Simulation summary

Formula  System  Method  Remark  Result
amorphous SiO2 film surface with an areal OH density of 4.1/nm²  reaction O-[C5H13O2Si]* + Hf(MeCp)2Me(OMe) → O-Hf(MeCp)2(OMe)* + [C5H13O2Si]Me (Hf(MeCp)2Me(OMe) = methoxo(methyl)bis(methylcyclopentadienyl)hafnium) at a full inhibitor layer of trimethoxy(propyl)silane (bound by Si(nPr)(OMe)3 + H* → SiC5H13O2* + CH4O; 2.8 per nm²), less one molecule per cell,, 1.45 nm² cell  rev-vdW-DF2//r²SCAN+rVV10  not checked against measurements; a spectator ligand has slipped on or left its metal; one patch of a glass that a learned potential made; the slab has a lower form  reaction energy to the adsorbed products, relative to the separated reactants 0.39 eV
the reaction cyclo[CCCH2CH2CHCHCH2CH2]* + O* → cyclo[CCCH2CH2CHCHCH2CH]* + OH* on Ru(0001)  -  RPBE//rev-vdW-DF2  not checked against measurements  reaction energy with each species adsorbed separately 0.53 eV
MoHF5 + H → MoF5 + H2 reaction with all species adsorbed on Mo(110)  -  rev-vdW-DF2  this method puts whole depositions too far uphill  reaction energy with each species adsorbed separately 0.17 eV